Simulation summary

sulfur substituting for cobalt at the coincidence interface of B20-structure CoSi(001) with Ta-terminated TaN(0001) of WC type (Co replaced by a solute atom 0.5 Å from the interface, coverage one solute per 1.54 nm², 8 and 21 surface cells matched, relative rotation 0°, TaN strained -0.5% and -1.5%) was studied in r2SCAN (remark: not checked against measurements; an idealized interface, with no sites tried inside the TaN; r2SCAN probably overstates its magnetism; the host has moments that may be an artifact; the interface was relaxed in a higher electronic state; the solute relaxes over 1 Å off that site), where its bulk-to-segregation-site energy difference for the solute, substitutional in bulk CoSi as reference (negative = exothermic segregation) equals -2.77 eV.